Compound & Symmetry & Case & Functional & G_VRH [GPa] & Young's modulus E in the Hill approximation [GPa] & VRH Poisson's ratio & Polycrystalline P-wave velocity [km/s] & Aggregate shear-wave velocity VS [km/s] & Debye temperature ΘD from the average sound velocity [K] \\
\hline
La₄In₅Se₁₃ & Pbam, #55 & constrained to the La₄In₅S₁₃ lattice & SevenNet-0 (machine-learned potential) & 15.04 & 42.72 & 0.420 & 4.034 & 1.494 & 174.7 \\
Ag₇Al & Fmmm, #69 & - & GFN1-xTB (tight binding) & 20.86 & 58.54 & 0.403 & 3.828 & 1.542 & 196.6 \\